Calculated properties

Task: estimate the r2SCAN+U result for Fe4NiCdO8 (space group #160).
Answer: shear modulus G 57 GPa and elastic modulus (E) 153 GPa

Q: What does r2SCAN meta-GGA give for LuMnRu (space group Imma)?
A: The mean atomic volume is 17 Å³ per atom.